First-principles data

homogeneous gas-phase silylation step HfCl4 + SiH2Cl2 → Hf(SiHCl2)Cl3 + HCl
functional: PW6B95-D3(BJ)//ωB97X-D3(BJ)
remark: not checked against measurements
enthalpy change from reactants to products at 298 K: 187.3 kJ/mol

asymmetric 46.8° grain boundary (1 -12 8)/(14 -3 2) (Σ19) in bcc Mo
functional: r²SCAN
excess volume per area, ΔV/A: 0.26 angstrom
closest Mo-Mo approach: 2.41 angstrom